DFT results

Au5BiS4 [P-1], As substituting for S (2-fold site), 1 in 12
functional: SCAN+rVV10
calculated HOMO-LUMO gap: 0.000 eV

rhombohedral AlCdAsSe (11-20) surface [R3m, no. 160], d_slab = 8.2 Å
functional: PBEsol+D3
remark: doubtful: it includes the strain energy of another functional's geometry
E_surf: 0.7 J m⁻²

rhombohedral InAg5 [R32, no. 155]
functional: DFT (r2SCAN)
DOS within ~0.4 eV of EF: 0.252 states/eV per atom

tetragonal Ga6Ag8InCdSr4 [I-42m, no. 121]
functional: DFT (r2SCAN)
theoretical density: 6.819 g/cm³
mean nearest-neighbour distance: 2.803 Å
lattice parameter a: 6.377 Å
c-axis length: 22.26 Å
avg. distance from In to its 4 NNs: 2.773 Å
avg. distance from Cd to its 4 NNs: 2.778 Å

Ge5S2SeTe2 [Cm], (010) surface, 5.9 Å film
functional: MS-PBEl
remark: doubtful: it includes the strain energy of another functional's geometry
E_surf: 0.2 J m⁻²

monoclinic LuLaO3 [C2/m, no. 12]
functional: DFT (r2SCAN)
isotropic shear modulus μ (Hill approximation): 46.81 GPa
modulus of elasticity (Hill average): 125.4 GPa
isotropic Poisson ratio (VRH): 0.340
vL (polycrystal): 4.858 km s⁻¹
transverse acoustic velocity vT in polycrystalline form: 2.394 km s⁻¹
θD from the mean sound velocity: 326.6 K

trigonal IrRuMoO6 [P3m1, no. 156]
functional: DFT (PBEsol)
DOS within ~0.2 eV of EF: 0.291 states/eV per atom
spin polarization around the Fermi energy: -5.71 %
isotropic shear modulus μ (Hill approximation): 97.55 GPa
modulus of elasticity (Hill average): 264.5 GPa
c11: 436.1 GPa
c12: 268.2 GPa

hexagonal Ti6HfSiC4 [P-6m2, no. 187], neutral Ti vacancy (VTi) (site 3 of 3), 48-atom host supercell
functional: r²SCAN+SOC
DOS within ~0.4 eV of EF: 0.436 states/eV per atom